DFT (PBEsol) gives Zn3S2Te (space group P3m1) (remark: doubtful: the gap is so narrow that the bands may be inverted) a hole effective mass m_h* harmonically averaged over directions of 0.215 m_0.